* Ga$_4$GeSb$_2$Te (space group I$\bar{4}$, #82), (102) slab: r²SCAN+rVV10 surface energy 0.71 J/m²
* tetragonal Fe$_2$B (space group I4/mcm, #140), (321) slab: RPBE surface energy 2.57 J/m²
* Cu$_2$ZnSnTeSe$_3$ (space group Cm, #8), (001) slab: r²SCAN+rVV10 surface energy 0.46 J/m²
* Ca$_2$Mg$_7$ (space group R$\bar{3}$m, #166), (01$\bar{1}$2) slab: r2SCAN surface energy 0.72 J/m²
* AgHgBr$_3$ (space group Cmc2$_1$, #36), (001) slab: r²SCAN+D4 surface energy 0.23 J/m²
* LiBC4N4 (space group P-43m), (111) surface: r2SCAN (remark: may be polar) surface energy 0.39 J/m²
* Fe15GaGe4 (space group P4/mmm), (110) surface: r2SCAN surface energy 2.15 J/m²
* Mn6GeSi (space group P4/mmm), (112) surface: r2SCAN surface energy 1.60 J/m²
* SrMg$_2$(PO$_4$)$_2$ (space group P$\bar{3}$, #147), (10$\bar{1}$1) slab: r2SCAN surface energy 0.54 J/m²
* In$_4$BiTe$_2$ (space group I4$_1$/amd, #141), (301) slab: r²SCAN+rVV10 (remark: perhaps lowered by a distortion) surface energy 0.38 J/m²
* NiAs-type TiS, (10$\bar{1}$2) slab: r2SCAN surface energy 1.16 J/m²
* TmRuZn (space group Imma), (110) surface: r2SCAN surface energy 1.60 J/m²